{"formula": "LaHgHfSb3", "sg": "P21/m, monoclinic", "xc": "HSE06", "electronic density of states near the Fermi level (within about 0.4 eV) [states/eV per atom]": 0.293}
{"formula": "Ti2SSeTe2", "sg": "P3m1", "case": "on the lattice of Hf2SSeTe2", "xc": "r²SCAN", "electronic density of states near the Fermi level (within about 0.4 eV) [states/eV per atom]": 0.665}
{"formula": "Hf5ZrRh4Cu2", "sg": "I4/mmm", "xc": "r2SCAN+rVV10", "electronic density of states near the Fermi level (within about 0.4 eV) [states/eV per atom]": 0.724, "mixing enthalpy with respect to P4/mmm Hf3Rh2Cu and P4/mmm Zr3Rh2Cu [meV atom⁻¹]": 6.981}
{"formula": "TaTi2Si3C6", "sg": "P3m1, trigonal", "xc": "GGA-PBEsol", "remark": "doubtful: the average over energy may be far from the value at the Fermi level itself, and can even change the other way", "electronic density of states near the Fermi level (within about 0.4 eV) [states/eV per atom]": 0.266}
{"formula": "TiRh3", "sg": "R-3m", "xc": "MS-PBEl", "electronic density of states near the Fermi level (within about 0.4 eV) [states/eV per atom]": 0.821}
{"formula": "Hf3ScTi4Sb4", "sg": "I4mm, tetragonal", "xc": "v2-sregTM", "electronic density of states near the Fermi level (within about 0.4 eV) [states/eV per atom]": 0.652}
{"formula": "LuScIn4S8", "sg": "C2/m, monoclinic", "xc": "HISS", "electronic density of states near the Fermi level (within about 0.4 eV) [states/eV per atom]": 0.315}
{"formula": "Sr2PdPtAs2", "sg": "Pc, monoclinic", "xc": "rSCAN", "electronic density of states near the Fermi level (within about 0.4 eV) [states/eV per atom]": 0.406}